Simulation summary

Pt3Au in Pm-3m | DFT-PBEsol (remark: doubtful: it includes the strain energy of another functional's geometry) | enthalpy of mixing ΔH_mix with respect to pure Fm-3m gold and Fm-3m platinum 56.94 meV/atom